Calculations on HfMoS₂Te₂ [#164] with optB88-vdW (remark: doubtful: it relaxed to a cell whose proportions differ from the given one's by over 8%) yield an average volume per atom of 23.3 Å³ per atom.
With DFT (PBEsol), we obtain for TaNb3As4P4 [P1] a heat of formation of -0.67 eV per atom.